Simulation summary

Q: What does DFT (r2SCAN) give for MoLuO4Br [P-1, #2]?
A: The energy of formation is -2.6 eV per atom.

Task: estimate the DFT (r2SCAN) result for AcRbTe2O8 [C2/m, #12].
Answer: energy of formation -1.8 eV per atom

Q: What does DFT (r2SCAN) give for Ga3InY4 [Pmm2, #25]?
A: The energy of formation is -0.7 eV per atom.

Q: What does r2SCAN+rVV10 give for C7H12ClO6P [P-1, #2]?
A: The energy of formation is -0.6 eV per atom.

Q: What does DFT (r2SCAN) give for GaTi6As2 [P-62m, #189]?
A: The energy of formation is -0.8 eV per atom.

Q: What does DFT (r2SCAN) give for Y7In [Fm-3m]?
A: The energy of formation is -0.1 eV per atom.

Q: What does r2SCAN+rVV10 give for Sc2CaI6 [P-1, #2]?
A: The energy of formation is -1.5 eV per atom.

Q: What does r2SCAN+rVV10 give for AgAcCl4 [C2/m, #12]?
A: The energy of formation is -2.1 eV per atom.

Task: estimate the r2SCAN+rVV10 result for HgTlK2Br5 [Cmc21, #36].
Answer: energy of formation -1.2 eV per atom

Q: What does r2SCAN+rVV10 give for Sr8PN2 [C2/m, #12]?
A: The energy of formation is -0.6 eV per atom.

Task: estimate the DFT (r2SCAN) result for CuLaSrSbO6 [Pc, #7].
Answer: energy of formation -2.4 eV per atom

Q: What does DFT (r2SCAN) give for KH4F5 [I41/a, #88]?
A: The energy of formation is -2.0 eV per atom.

Q: What does r2SCAN+rVV10 give for Al4BaSe7 [Pmn21, #31]?
A: The energy of formation is -1.3 eV per atom.

Q: What does DFT (r2SCAN) give for TaAgO2F2 [P21/m, #11]?
A: The energy of formation is -2.6 eV per atom.

Task: estimate the DFT (r2SCAN) result for Au2PdTi [Pmmn, #59].
Answer: energy of formation -0.5 eV per atom

Q: What does DFT (r2SCAN) give for Sr3Rh7Si2 [R-3m]?
A: The energy of formation is -0.6 eV per atom.

Task: estimate the DFT (r2SCAN) result for Au3SiP7 [P21/m, #11].
Answer: energy of formation -0.1 eV per atom

Task: estimate the r2SCAN+U result for TiNpTlCl6 [P-31c, #163].
Answer: energy of formation -1.9 eV per atom

Q: What does DFT (r2SCAN) give for La2Ag3Al [Cm]?
A: The energy of formation is -0.4 eV per atom.

Q: What does r2SCAN+rVV10 give for RbGeH [P21/m, #11]?
A: The energy of formation is -0.2 eV per atom.

Task: estimate the DFT (r2SCAN) result for ZnCoY4 [C2/c, #15].
Answer: energy of formation -0.1 eV per atom

Task: estimate the r2SCAN+U result for Mn4MgO8 [R-3m, #166].
Answer: energy of formation -2.0 eV per atom

Task: estimate the r2SCAN+U result for CoRb2F4 [I4/mmm, #139].
Answer: energy of formation -2.8 eV per atom

Task: estimate the r2SCAN+rVV10 result for Cs2Sr3I8 [C2/m].
Answer: energy of formation -1.9 eV per atom

Task: estimate the DFT (r2SCAN) result for TiOF2 [P4/mmm].
Answer: energy of formation -3.5 eV per atom

Task: estimate the DFT (r2SCAN) result for Ba2Cu3O4F2 [I4/mmm].
Answer: energy of formation -2.1 eV per atom

Task: estimate the DFT (r2SCAN) result for Li5BS4 [Pmmn, #59].
Answer: energy of formation -1.2 eV per atom

Q: What does r2SCAN+rVV10 give for EuRbSb [P4/nmm, #129]?
A: The energy of formation is -0.9 eV per atom.

Task: estimate the DFT (r2SCAN) result for InAg3La3 [C2/m, #12].
Answer: energy of formation -0.3 eV per atom

Task: estimate the DFT (r2SCAN) result for CoFeTiSc [F-43m, #216].
Answer: energy of formation -0.2 eV per atom

Task: estimate the DFT (r2SCAN) result for AlGa4La [Cmcm, #63].
Answer: energy of formation -0.4 eV per atom

Q: What does DFT (r2SCAN) give for CrNb2Se4 [C2/m]?
A: The energy of formation is -1.0 eV per atom.